DFT results

## m-ZrO2, Sc–Ti complex (Sc_Zr–Ti_Zr), charge 0, spin 1/2, about C1 symmetry, nucleus: Zr with 7 O at 2.06 to 2.26 Å, 2.26 Å from the atom with the most spin
hybrid DFT (HSE06) results
remark: a lower, rearranged state exists; the isotropic part is numerically unsure by about 3 MHz; the isotropic part lacks core polarization
A(⁹¹Zr) principal value (smallest in magnitude): 8.72 MHz
zirconium-91 principal hyperfine coupling (intermediate in magnitude): 9.42 MHz
zirconium-91 principal hyperfine coupling (largest in magnitude): 10.4 MHz